Simulation summary

EAM (force field) run on Ag1 Cu3 Ni1 (Imm2, No. 44), +1.5% equibiaxial strain in (001) (remark: without LO-TO splitting) finished: maximum zone-center phonon frequency (no LO-TO splitting) = 249 cm^-1